Relaxed structures from a DFT study of CH2N adsorbed on Al-terminated NiAl(100)

They can include metastable forms and reference structures, such as a clean host or a free molecule. Learned potentials proposed many of the starting structures, and made any amorphous part.

A slab (Al48CH2NNi36), relaxed in rev-vdW-DF2 with the first 48 atoms held:
88
Lattice="10.3862 0 0 -3.9947 9.5872 0 0 0 25" pbc="T T F"
Al 1.997 0.4 6
Al 5.992 1.198 6
Al -0.399 1.997 6
Al 3.595 2.796 6
Al 7.59 3.595 6
Al 1.198 4.394 6
Al 5.193 5.193 6
Al -1.198 5.992 6
Al 2.796 6.791 6
Al 6.791 7.59 6
Al 0.399 8.389 6
Al 4.394 9.188 6
Ni 0 0 7.44
Ni 3.995 0.799 7.44
Ni 7.989 1.598 7.44
Ni 1.598 2.397 7.44
Ni 5.593 3.196 7.44
Ni -0.799 3.995 7.44
Ni 3.196 4.794 7.44
Ni 7.19 5.593 7.44
Ni 0.799 6.392 7.44
Ni 4.794 7.19 7.44
Ni -1.598 7.989 7.44
Ni 2.397 8.788 7.44
Al 1.997 0.4 8.881
Al 5.992 1.198 8.881
Al -0.399 1.997 8.881
Al 3.595 2.796 8.881
Al 7.59 3.595 8.881
Al 1.198 4.394 8.881
Al 5.193 5.193 8.881
Al -1.198 5.992 8.881
Al 2.796 6.791 8.881
Al 6.791 7.59 8.881
Al 0.399 8.389 8.881
Al 4.394 9.188 8.881
Ni 0 0 10.321
Ni 3.995 0.799 10.321
Ni 7.989 1.598 10.321
Ni 1.598 2.397 10.321
Ni 5.593 3.196 10.321
Ni -0.799 3.995 10.321
Ni 3.196 4.794 10.321
Ni 7.19 5.593 10.321
Ni 0.799 6.392 10.321
Ni 4.794 7.19 10.321
Ni -1.598 7.989 10.321
Ni 2.397 8.788 10.321
Al 6.821 7.59 11.736
Al 0.406 8.404 11.743
Al 1.961 0.399 11.762
Al 5.994 1.238 11.794
Al -0.426 1.975 11.791
Al 3.602 2.829 11.779
Al 7.595 3.559 11.81
Al 1.222 4.405 11.774
Al 5.209 5.152 11.772
Al -1.203 5.976 11.775
Al 2.793 6.796 11.762
Al 4.385 9.194 11.774
Ni 4.865 7.149 13.069
Ni 3.932 0.849 13.181
Ni 1.585 2.383 13.218
Ni -0.74 3.996 13.211
Ni -1.528 7.999 13.173
Ni 2.359 8.816 13.199
Ni 3.257 4.872 13.302
Ni 7.149 5.541 13.305
Ni 0.792 6.438 13.277
Ni 7.969 1.454 13.427
Ni 5.599 3.229 13.399
Ni 6.303 9.546 13.35
Al 6.908 7.572 14.506
Al 1.977 0.39 14.598
Al -0.384 2.008 14.631
Al 3.546 2.823 14.617
Al 7.666 3.551 14.634
Al 1.231 4.394 14.608
Al -1.187 5.98 14.617
Al 2.718 6.835 14.62
Al 0.368 8.46 14.624
Al 5.9 1.165 14.651
Al 4.355 8.999 14.738
Al 5.203 5.269 14.805
N 3.974 7.511 15.814
C 4.813 6.495 16.449
H 5.716 6.917 16.932
H 4.264 5.942 17.23

A slab (Al48CH2NNi36), relaxed in rev-vdW-DF2 with the first 48 atoms held:
88
Lattice="10.3862 0 0 -3.9947 9.5872 0 0 0 25" pbc="T T F"
Al 1.997 0.4 6
Al 5.992 1.198 6
Al -0.399 1.997 6
Al 3.595 2.796 6
Al 7.59 3.595 6
Al 1.198 4.394 6
Al 5.193 5.193 6
Al -1.198 5.992 6
Al 2.796 6.791 6
Al 6.791 7.59 6
Al 0.399 8.389 6
Al 4.394 9.188 6
Ni 0 0 7.44
Ni 3.995 0.799 7.44
Ni 7.989 1.598 7.44
Ni 1.598 2.397 7.44
Ni 5.593 3.196 7.44
Ni -0.799 3.995 7.44
Ni 3.196 4.794 7.44
Ni 7.19 5.593 7.44
Ni 0.799 6.392 7.44
Ni 4.794 7.19 7.44
Ni -1.598 7.989 7.44
Ni 2.397 8.788 7.44
Al 1.997 0.4 8.881
Al 5.992 1.198 8.881
Al -0.399 1.997 8.881
Al 3.595 2.796 8.881
Al 7.59 3.595 8.881
Al 1.198 4.394 8.881
Al 5.193 5.193 8.881
Al -1.198 5.992 8.881
Al 2.796 6.791 8.881
Al 6.791 7.59 8.881
Al 0.399 8.389 8.881
Al 4.394 9.188 8.881
Ni 0 0 10.321
Ni 3.995 0.799 10.321
Ni 7.989 1.598 10.321
Ni 1.598 2.397 10.321
Ni 5.593 3.196 10.321
Ni -0.799 3.995 10.321
Ni 3.196 4.794 10.321
Ni 7.19 5.593 10.321
Ni 0.799 6.392 10.321
Ni 4.794 7.19 10.321
Ni -1.598 7.989 10.321
Ni 2.397 8.788 10.321
Al 6.814 7.574 11.743
Al 4.371 9.203 11.743
Al 2.013 0.389 11.763
Al 5.977 1.208 11.803
Al -0.415 2.008 11.763
Al 3.612 2.785 11.771
Al 7.59 3.595 11.801
Al 1.181 4.406 11.771
Al 5.208 5.183 11.764
Al -1.183 5.982 11.803
Al 2.781 6.801 11.763
Al 0.399 8.389 11.8
Ni 4.818 7.227 13.149
Ni 6.367 9.551 13.149
Ni 1.6 2.4 13.156
Ni 3.193 4.79 13.157
Ni 7.996 1.592 13.257
Ni 7.184 5.598 13.257
Ni -1.606 7.993 13.257
Ni 2.404 8.785 13.257
Ni 3.966 0.828 13.367
Ni 5.555 3.212 13.367
Ni -0.761 3.98 13.367
Ni 0.828 6.363 13.366
Al 1.919 0.403 14.601
Al -0.366 1.926 14.6
Al 7.59 3.595 14.641
Al 5.159 5.264 14.6
Al 2.874 6.787 14.6
Al 6.773 7.602 14.61
Al 0.399 8.389 14.641
Al 4.412 9.176 14.61
Al 6.013 1.185 14.656
Al 3.531 2.84 14.669
Al 1.264 4.351 14.67
Al -1.219 6.006 14.656
N 2.395 3.591 16.08
C 2.397 3.594 17.361
H 3.178 3.075 17.936
H 1.619 4.116 17.936

A slab (Al48CH2NNi36), relaxed in rev-vdW-DF2 with the first 48 atoms held:
88
Lattice="10.3862 0 0 -3.9947 9.5872 0 0 0 25" pbc="T T F"
Al 1.997 0.4 6
Al 5.992 1.198 6
Al -0.399 1.997 6
Al 3.595 2.796 6
Al 7.59 3.595 6
Al 1.198 4.394 6
Al 5.193 5.193 6
Al -1.198 5.992 6
Al 2.796 6.791 6
Al 6.791 7.59 6
Al 0.399 8.389 6
Al 4.394 9.188 6
Ni 0 0 7.44
Ni 3.995 0.799 7.44
Ni 7.989 1.598 7.44
Ni 1.598 2.397 7.44
Ni 5.593 3.196 7.44
Ni -0.799 3.995 7.44
Ni 3.196 4.794 7.44
Ni 7.19 5.593 7.44
Ni 0.799 6.392 7.44
Ni 4.794 7.19 7.44
Ni -1.598 7.989 7.44
Ni 2.397 8.788 7.44
Al 1.997 0.4 8.881
Al 5.992 1.198 8.881
Al -0.399 1.997 8.881
Al 3.595 2.796 8.881
Al 7.59 3.595 8.881
Al 1.198 4.394 8.881
Al 5.193 5.193 8.881
Al -1.198 5.992 8.881
Al 2.796 6.791 8.881
Al 6.791 7.59 8.881
Al 0.399 8.389 8.881
Al 4.394 9.188 8.881
Ni 0 0 10.321
Ni 3.995 0.799 10.321
Ni 7.989 1.598 10.321
Ni 1.598 2.397 10.321
Ni 5.593 3.196 10.321
Ni -0.799 3.995 10.321
Ni 3.196 4.794 10.321
Ni 7.19 5.593 10.321
Ni 0.799 6.392 10.321
Ni 4.794 7.19 10.321
Ni -1.598 7.989 10.321
Ni 2.397 8.788 10.321
Al -1.205 5.976 11.742
Al 2.767 6.791 11.737
Al 1.975 0.389 11.773
Al 5.987 1.235 11.811
Al -0.405 1.965 11.778
Al 3.622 2.818 11.791
Al 7.588 3.556 11.793
Al 1.235 4.393 11.761
Al 5.201 5.188 11.774
Al 6.793 7.585 11.762
Al 0.406 8.405 11.774
Al 4.377 9.228 11.772
Ni 4.722 7.233 13.07
Ni 3.938 0.795 13.212
Ni 1.611 2.409 13.22
Ni -0.737 3.944 13.181
Ni 7.23 5.564 13.199
Ni 0.731 6.38 13.17
Ni -1.589 7.942 13.272
Ni 2.437 8.842 13.311
Ni 6.331 9.508 13.3
Ni 7.984 1.566 13.398
Ni 5.614 3.341 13.425
Ni 3.283 4.835 13.351
Al 2.678 6.808 14.509
Al 1.966 0.398 14.606
Al 5.918 1.246 14.636
Al -0.35 1.97 14.617
Al 3.581 2.785 14.63
Al 1.219 4.403 14.598
Al -1.165 5.921 14.623
Al 6.873 7.546 14.62
Al 0.386 8.398 14.617
Al 7.683 3.629 14.65
Al 5.232 5.383 14.738
Al 4.388 9.112 14.805
N 5.618 6.87 15.813
C 4.782 7.888 16.45
H 3.884 7.465 16.94
H 5.335 8.443 17.227
